Computed values

LaNb2Al4 (I4/mmm), (100) surface, 3.5 Å film / r2SCAN+SOC / surface energy 1.77 J/m²
InB3N4(11-20) slab (P3m1, trigonal), film 6.9 angstroms in thickness / GGA-PBEsol / surface energy -0.56 J/m²
bismuth oxide (Bi2O3) (Pbcn, orthorhombic), (010) face, film 7.8 angstroms in thickness / LDA (remark: doubtful: it includes the strain energy of another functional's geometry) / surface energy 0.37 J/m²
Ta3TiC2Sn2(11-20) slab (P3m1, trigonal), film 6.4 angstroms in thickness / GGA-PBEsol / surface energy 2.28 J/m²
SrCuCo2F8(010) slab (Cmmm, orthorhombic), film 10.8 angstroms in thickness / GGA-PBEsol (remark: doubtful: the cell isn't fully relaxed) / surface energy 0.30 J/m²
La2CuZnSi2(11-20) slab (P-6m2, hexagonal), film 8.3 angstroms in thickness / AM05 (remark: doubtful: it includes the strain energy of another functional's geometry) / surface energy 1.48 J/m²
ordered In0.2Ga0.2Al0.6Sb(010) slab (Imm2, orthorhombic), film 6.6 angstroms in thickness / HSE / surface energy 0.59 J/m²
Nb2WMo (F-43m), (110) surface, 4.5 Å film / LDA (remark: doubtful: it includes the strain energy of another functional's geometry) / surface energy 2.86 J/m²
CsHg2InSe4 (I222), (100) surface, 13.7 Å film / HSE / surface energy 0.27 J/m²
strontium arsenide (Sr3As2) (Immm, orthorhombic), (100) face, film 9.1 angstroms in thickness / r2SCAN+SOC (remark: doubtful: it includes the strain energy of another functional's geometry) / surface energy 0.76 J/m²
RuCo3(11-20) slab (P-6m2, hexagonal), film 5.1 angstroms in thickness / optPBE-vdW (remark: doubtful: it includes the strain energy of another functional's geometry) / surface energy 2.72 J/m²
Au3Ag4(100) slab (C2/m, monoclinic), film 12.3 angstroms in thickness / r2SCAN+rVV10 / surface energy 1.36 J/m²